Calculated properties

Within RPBE, diffusion of the pair of substitutional W and a vacancy on Cu sites along the (211) twin boundary in θ-CuAl2 (remark: not checked against measurements; the defect's lowest form includes an antisite, and might come apart) is found to have a segregation energy relative to the same defect in bulk CuAl₂ (negative = favourable) of -1.08 eV.